When Ta2Si (tetragonal, I4/mcm) is measured, the formation enthalpy is -125.6 kJ/mol. Calculations on Ta₂Si (P6̄2m) with the RPA on formation and cohesion (on r2SCAN's orbitals) yield a formation energy in the random phase approximation of -0.42 eV atom⁻¹ and a cohesive energy E_coh from ACFDT-RPA of 7.29 eV atom⁻¹.

With the RPA on formation and cohesion (on r2SCAN's orbitals), we obtain for PaHfN₂ (P4/mmm) a formation energy in the random phase approximation of -1.62 eV atom⁻¹.